ωB97M-V/SMD//B3LYP-D4 run on Ge–Si oxidation by HO2⁻(aq) in SiGe modeled as the GeH(SiH3)F-SiH3 cluster, reactants plus 3 explicit H2O, etchant conc. 1 M, multistep oxidative route (remark: this method missed its lab check; ωB97M-V's barriers for Ge and SiGe are far above those from measured etch rates) finished: Gibbs energy barrier at 25 °C (largest rise from the reactants or any minimum reached first, even off the path) = 41.3 kJ/mol, log10 of the Eyring rate per bond in s⁻¹ (25 °C, 1 mol/L of etchant) = 5.6, log10 of the second-order Eyring rate constant per bond in L mol⁻¹ s⁻¹ (25 °C, dilute limit) = 8.8
PBE0-D3(BJ)/SMD//B3LYP-D4 run on wet-etch step in which aqueous HF2⁻ breaks the Si-O bond of the SiO2 cluster model Si(OH)F2-OSiH3, 6 additional explicit water molecules, 1 M etchant, associative mechanism (remark: this method missed its lab check) finished: Gibbs energy barrier at 25 °C (largest rise from the reactants or any minimum reached first, even off the path) = 37.0 kJ/mol, log10 of the Eyring rate per bond in s⁻¹ (25 °C, 1 mol/L of etchant) = 6.3
PBE0-D3(BJ)/SMD//B3LYP-D4 run on cleavage of the Si–H bond in the Si(GeH3)F2–H cluster model of SiGe by HF2⁻ in aqueous solution, 3 additional explicit water molecules, 1 M etchant, associative mechanism (remark: this method missed its lab check) finished: Gibbs energy barrier at 25 °C (largest rise from the reactants or any minimum reached first) = 30.6 kJ/mol, log10 of the Eyring rate per bond in s⁻¹ (25 °C, 1 mol/L of etchant) = 7.4
PBE0-D3(BJ)/SMD//B3LYP-D4 run on Zr-O bond breaking by HF(aq) in ZrO2 modeled as a Zr(OH)2F-OZr(OH)3 cluster, 3 additional explicit water molecules, 1 M etchant, pathway in which the metal first binds the incoming group (remark: this method missed its lab check; another path, with a much lower barrier, may be taken instead; the metal has fewer neighbors than in many solids, so may react far more easily than its film; the metal may hold too few waters; ωB97M-V's barriers on metals are below measured ones; forms with a further bridge, which can be much lower, were left out) finished: Gibbs energy barrier at 25 °C (largest rise from the reactants or any minimum reached first) = 36.8 kJ/mol, log10 of the Eyring rate per bond in s⁻¹ (25 °C, 1 mol/L of etchant) = 6.3
LC-ωPBE-D3(BJ)/SMD//B3LYP-D4 run on breaking of the Si-N bond of the SiN_x model cluster SiF3-NHSi(OH)3 by the HF/H3O⁺ pair in water, with 3 extra water molecules treated explicitly, 1 mol L⁻¹ preassembled etchant, via an associative pathway (remark: this method missed its lab check; ωB97M-V's Si-N barriers are far below those from measured etch rates) finished: Gibbs energy barrier at 25 °C (largest rise from the reactants or any minimum reached first) = 42.5 kJ/mol, log10 of the Eyring rate per bond in s⁻¹ (25 °C, 1 mol/L of preassociated etchant) = 5.3
LC-ωPBE-D3(BJ)/SMD//B3LYP-D4 run on the aqueous cleavage of the Si-N bond of SiH3-NHSiH3 (a cluster model of hydrogen-rich nitride or polysilazane) by HF2⁻, 3 further explicit waters, etchant at 1 mol/L, an alternative to the lowest path found, associative path (remark: this method missed its lab check; rough, as a constrained structure stands in for a saddle; ωB97M-V's Si-N barriers are far below those from measured etch rates) finished: Gibbs energy barrier at 25 °C (largest rise from the reactants or any minimum reached first) = 56.9 kJ/mol
LC-ωPBE-D3(BJ)/SMD//B3LYP-D4 run on the aqueous cleavage of the Zn-O bond of Zn(OH)(H2O)2-OSn(OH)3 (a cluster model of an oxide of In, Ga, Zn or Sn, such as IGZO or ITO) by HF with H3O⁺, 3 further explicit waters, etchant at 1 mol/L, its parts already together, a path on which the metal first binds the new group (remark: this method missed its lab check; the metal has fewer neighbors than in many solids, so may react far more easily than its film; the metal may hold too few waters; ωB97M-V's barriers on metals are below measured ones; forms with a further bridge, which can be much lower, were left out) finished: Gibbs energy barrier at 25 °C (largest rise from the reactants or any minimum reached first) = 17.0 kJ/mol, log10 of the Eyring rate per bond in s⁻¹ (25 °C, 1 mol/L of preassociated etchant) = 9.8
ωB97M-V/C-PCM//B3LYP-D4 run on aqueous oxidation of the Si-C bond of Si(OH)3-CH2SiH3 (a cluster model of SiC or SiCO) by HO2⁻, reactants plus 3 explicit H2O, etchant conc. 1 M, multistep oxidative route (remark: this method missed its lab check; probably too high, as this functional overestimates saddles with a long O-O bond) finished: Gibbs energy barrier at 25 °C (largest rise from the reactants or any minimum reached first) = 118.6 kJ/mol, log10 of the Eyring rate per bond in s⁻¹ (25 °C, 1 mol/L of etchant) = -8.0